Computed values

compound	case	theory	remark	EA [eV]
Bi1 I1 Te1	nanosheet	DFT-HSE06	doubtful	3.84
Mg1 O4 Sn3	nanosheet	TPSS	doubtful	1.90